Crystal  Method  Remark  Result
single Ni atom adsorbed on Cu(100) at a biaxial strain of −1.5%  transition-state theory on RPBE with r²SCAN+rVV10's prefactor  not checked against measurements  rate per path of hopping in the easiest direction (25 °C) 3.3 s⁻¹; rate per path of hopping in the easiest direction (100 °C) 870 s⁻¹; rate per path of hopping in the easiest direction (250 °C) 500000 s⁻¹; rate per path of hopping in the easiest direction (400 °C) 1.7e+07 s⁻¹
Pb monomer on W(110)  transition-state theory on r²SCAN+rVV10  this method missed its lab check on barriers  rate per path of hopping in the easiest direction (25 °C) 3.5e+06 s⁻¹; rate per path of hopping in the easiest direction (100 °C) 4.7e+07 s⁻¹; rate per path of hopping in the easiest direction (250 °C) 8.7e+08 s⁻¹; rate per path of hopping in the easiest direction (400 °C) 4.4e+09 s⁻¹
a single Mg adatom on Au(100)  transition-state theory on PBEsol with r²SCAN+rVV10's prefactor  the same calculation in r2SCAN+rVV10 missed its lab check on barriers  rate per path of hopping in the easiest direction (25 °C) 22 s⁻¹; rate per path of hopping in the easiest direction (100 °C) 4400 s⁻¹; rate per path of hopping in the easiest direction (250 °C) 1.8e+06 s⁻¹; rate per path of hopping in the easiest direction (400 °C) 5.2e+07 s⁻¹
single Co adatom on 1 ML pseudomorphic Ru/Rh(111)  transition-state theory on PBEsol  not checked against measurements; the added element's arrangement is assumed  rate per path of hopping in the easiest direction (25 °C) 3.2e+07 s⁻¹; rate per path of hopping in the easiest direction (100 °C) 3.2e+08 s⁻¹; rate per path of hopping in the easiest direction (250 °C) 4.5e+09 s⁻¹; rate per path of hopping in the easiest direction (400 °C) 1.9e+10 s⁻¹
single Nb adatom on monolayer WSe2  transition-state theory on r²SCAN+rVV10  this method missed its lab check on barriers; the adatom is metastable, as it's lower once it enters or rearranges the surface; the program warned about an electronic state  rate per path of hopping in the easiest direction (25 °C) 1.5e+06 s⁻¹; rate per path of hopping in the easiest direction (100 °C) 3.6e+07 s⁻¹; rate per path of hopping in the easiest direction (250 °C) 1.3e+09 s⁻¹; rate per path of hopping in the easiest direction (400 °C) 9.4e+09 s⁻¹
Y adatom on bare MgO(100)  transition-state theory on PBEsol with r²SCAN+rVV10's prefactor  the same calculation in r2SCAN+rVV10 missed its lab check on barriers; the program warned about an electronic state  rate per path of hopping in the easiest direction (25 °C) 1.4 s⁻¹; rate per path of hopping in the easiest direction (100 °C) 370 s⁻¹; rate per path of hopping in the easiest direction (250 °C) 210000 s⁻¹; rate per path of hopping in the easiest direction (400 °C) 7.3e+06 s⁻¹
Co monomer on Al(110)  transition-state theory on RPBE with r²SCAN+rVV10's prefactor  the same calculation in r2SCAN+rVV10 missed its lab check on barriers; the adatom is metastable, as it's lower once it enters or rearranges the surface  rate per path of hopping in the easiest direction (25 °C) 13 s⁻¹; rate per path of hopping in the easiest direction (100 °C) 3000 s⁻¹; rate per path of hopping in the easiest direction (250 °C) 1.4e+06 s⁻¹; rate per path of hopping in the easiest direction (400 °C) 4.2e+07 s⁻¹
Si adatom on bare TaC(100)  transition-state theory on RPBE with r²SCAN+rVV10's prefactor  the same calculation in r2SCAN+rVV10 missed its lab check on barriers  rate per path of hopping in the easiest direction (25 °C) 440 s⁻¹; rate per path of hopping in the easiest direction (100 °C) 40000 s⁻¹; rate per path of hopping in the easiest direction (250 °C) 6.8e+06 s⁻¹; rate per path of hopping in the easiest direction (400 °C) 1.2e+08 s⁻¹
single adsorbed gold atom on (110)-oriented molybdenum strained 3% in biaxial tension  transition-state theory on r²SCAN+rVV10  not checked against measurements  rate per path of hopping in the easiest direction (25 °C) 1.2e+08 s⁻¹; rate per path of hopping in the easiest direction (100 °C) 7.1e+08 s⁻¹; rate per path of hopping in the easiest direction (250 °C) 5.4e+09 s⁻¹; rate per path of hopping in the easiest direction (400 °C) 1.7e+10 s⁻¹
Zn/wurtzite ZnO(10-10) (single adatom, bare surface)  transition-state theory on HSE06//r²SCAN+rVV10 with r²SCAN+rVV10's prefactor  the same calculation in r2SCAN+rVV10 missed its lab check on barriers  rate per path of hopping in the easiest direction (25 °C) 470000 s⁻¹; rate per path of hopping in the easiest direction (100 °C) 1.1e+07 s⁻¹; rate per path of hopping in the easiest direction (250 °C) 4e+08 s⁻¹; rate per path of hopping in the easiest direction (400 °C) 3e+09 s⁻¹
Bi monomer on Os(0001)  transition-state theory on RPBE with r²SCAN+rVV10's prefactor  the same calculation in r2SCAN+rVV10 missed its lab check on barriers  rate per path of hopping in the easiest direction (25 °C) 6.3e+09 s⁻¹; rate per path of hopping in the easiest direction (100 °C) 1.8e+10 s⁻¹